{"formula": "GaScMgO₄", "sg": "No. 74", "case": "Zr_Sc", "xc": "r2SCAN with HSE06 band edges", "remark": "further charges may be stable", "(+/0) donor level above the valence band [eV]": 4.33, "(+/0) donor level below the conduction band [eV]": 0.45}
{"formula": "Al₄CaS₇", "sg": "No. 31", "case": "F_S, Wyckoff site 4b, x = 0.12, y = 0.31, z = 0.31", "xc": "HSE06", "(+/-) transition level above the valence band [eV]": 2.88, "(+/-) transition level below the conduction band [eV]": 1.64}
{"formula": "BeLiN", "sg": "No. 14", "case": "Be_Li, growth conditions most conducive to defect formation", "xc": "r2SCAN with HSE06 band edges", "remark": "further charges may be stable", "defect formation energy with EF halfway between the VBM and CBM [eV]": 0.19}
{"formula": "ordered Mg₀.₂Cd₀.₈S", "sg": "No. 82", "case": "S_Cd, growth conditions most conducive to defect formation", "xc": "r2SCAN+rVV10 with HSE06 band edges", "defect formation energy with EF halfway between the VBM and CBM [eV]": 2.21}